DFT results

optB88-vdW//rev-vdW-DF2 gives the AlHCl2 adsorbate on Cu(111) (remark: the same calculation in rev-vdW-DF2 missed its lab check on binding energies) a free energy of adsorption with harmonic vibrational contributions at 200 °C and 10 Pa of -0.18 eV, a free energy of adsorption with harmonic vibrational contributions at 300 °C and 10 Pa of 0.06 eV and a free energy of adsorption with harmonic vibrational contributions at 400 °C and 10 Pa of 0.31 eV.